{"formula": "BaNi2P2", "sg": "I4/mmm", "xc": "r2SCAN", "magnetic moment per atom [μ_B/atom]": 0.00}
{"formula": "wolframite-type MnMoO4", "sg": "P2/c", "case": "start: HSE06", "xc": "DFT (HSE06)", "HSE06 band gap before the G0W0 quasiparticle correction [eV]": 2.52}
{"formula": "CsCeCuS3", "sg": "Cmcm", "case": "temperature: 300", "xc": "HSE06", "c-axis κ_l at T = 300 K obtained by solving the BTE at the HSE06 level [W/m-K]": 1.84}
{"formula": "cubic Mg2Sn", "case": "(331) surface", "xc": "r2SCAN", "surface energy per unit area [J/m²]": 0.65}
{"formula": "Rb2Te2", "sg": "Pbam", "xc": "HSEsol", "calculated band-gap energy [eV]": 1.60}
{"formula": "β-Y2Si2O7", "sg": "C2/m", "case": "(110) surface", "xc": "r2SCAN", "E_vac − E_VBM [eV]": 6.52}
{"formula": "Y3GaO", "sg": "Pnma", "xc": "r2SCAN", "cell volume per atom [Å^3/atom]": 21.1}
{"formula": "Y6GaSi2", "sg": "P-62m", "xc": "PBEsol", "cell volume per atom [Å^3/atom]": 24.6}
{"formula": "Ag2Au3", "sg": "P4/m", "xc": "r²SCAN+rVV10, from the Fermi surface", "average plasma frequency [eV]": 7.79}
{"formula": "Pd5Hg2In", "sg": "I4/mmm", "xc": "r²SCAN, from the optical spectrum", "free-carrier plasma frequency ω_p [eV]": 5.36}
{"formula": "Ti3SnN", "sg": "Pm-3m", "xc": "r2SCAN", "cell volume per atom [Å^3/atom]": 14.9}
{"formula": "Nb3Mo3Al2", "sg": "R32", "xc": "r2SCAN", "ρ(300 K) [μΩ-cm]": 118.2}
{"formula": "Sn2Te3", "sg": "Pnma", "case": "temperature: 300", "xc": "Boltzmann equation in the hybrid HSE06+D3", "remark": "relaxed again to an a axis 10% shorter than its try's", "average fractional linewidth Γ/ω at T = 300 K from the HSE06 phonon BTE [%]": 3.16, "off-diagonal fraction κ_OD/κ_L at 300 K from phonon Boltzmann transport at the HSE06 level [%]": 17.48}
{"formula": "HfNiSn half-Heusler", "xc": "perturbation theory (r²SCAN)", "electronic contribution to the dielectric constant as entered in AMSET": 18.4}
{"formula": "Tm3S4", "sg": "Cmmm", "xc": "r²SCAN+rVV10", "remark": "4f moments left out", "magnetic moment per atom [μ_B/atom]": 0.00}
{"formula": "BaSrTi2O6", "sg": "P4/mmm", "case": "(201) surface", "xc": "r2SCAN", "surface energy per unit area [J/m²]": 1.19}
{"formula": "La2Be2O5", "sg": "C2/c", "xc": "r²SCANh", "high-frequency dielectric constant ε_∞": 4.05, "lowest zone-center optical phonon frequency [cm-1]": 58, "highest Γ-point phonon frequency including LO–TO splitting [cm-1]": 921}
{"formula": "K3Cd2SbO6", "sg": "C2/m", "case": "(10-1) surface", "xc": "r2SCAN", "E_vac − E_VBM [eV]": 4.15}
{"formula": "Nb2FeB2", "sg": "P4/mbm", "case": "(201) surface", "xc": "r2SCAN", "WF [eV]": 4.37}
{"formula": "Y4HgTe3", "sg": "R-3m", "xc": "r²SCAN+rVV10", "cell volume per atom [Å^3/atom]": 28.7}
{"formula": "Sc2CrC3", "sg": "Pbam", "xc": "r²SCAN, from the optical spectrum", "free-carrier plasma frequency ω_p [eV]": 2.71}
{"formula": "TbTiSi", "sg": "P4/nmm", "case": "(001) surface", "xc": "r2SCAN", "WF [eV]": 2.77}
{"formula": "CsErTe2", "sg": "P63/mmc", "xc": "HSEsol", "high-frequency dielectric constant ε_∞": 5.91, "lowest zone-center optical phonon frequency [cm-1]": 27, "highest Γ-point phonon frequency including LO–TO splitting [cm-1]": 161}
{"formula": "La5Zn2O2", "sg": "Ima2", "xc": "r²SCAN with the coupling to phonons", "Sommerfeld coefficient γ (r2SCAN, SOC-corrected where applicable) [mJ/(mol K²)]": 18.40}